crystal; symmetry; theory; result
CaNi4Ge6; I-42m, tetragonal; r2SCAN; bulk modulus 113 GPa
NaZn2(HPO4)(PO4); P-1, triclinic; r2SCAN + SOC; "spin splitting ΔE_VB 0.00 meV; k-linear spin-splitting coefficient of the valence band 0.00 eV Å; SOC-induced conduction-band spin splitting 0.00 meV; CB spin-splitting coefficient α 0.00 eV Å"
C10H9Cl2HgN3; P-1, triclinic; r2SCAN+rVV10; ρ 2.63 g/cc
Nd7Co6Al7; P4/mbm; r2SCAN; "average QTAIM atomic volume of Nd 21.1 Å^3; average QTAIM atomic volume of Co 21.9 Å^3; average QTAIM atomic volume of Al 17.3 Å^3"
Y3RhGa3Si2; P-62m, hexagonal; r2SCAN; "n(Ga 4p) per atom summed over filled states 2.2; occupied Ga 4p band centre relative to E_F -3.62 eV; n(Si 3p) per atom summed over filled states 2.9; occupied Si 3p band centre relative to E_F -3.08 eV"
C7H7N2NdO8; P-1, triclinic; r2SCAN+rVV10; "m_h* (10° from a) 32 m_e; hole effective mass at 22° from [011] 39 m_e"
Ba2NiBi5; I4mm, tetragonal; r2SCAN+rVV10; "unscreened Drude plasma energy 3.71 eV; smallest principal value of unscreened ħω_p 2.90 eV; lowest plasmon excitation energy 10.09 eV; −Re(ε)/Im(ε) at a wavelength of 633 nm 0.57; solar absorptance of an opaque sample 39 %; daylight transmission at 10 nm thickness 35 %"
LiBaGe2; Pnma, orthorhombic; r2SCAN; "Ba NQCC (absolute value) 22.8 MHz; highest-frequency Ba NQR line 11.6 MHz"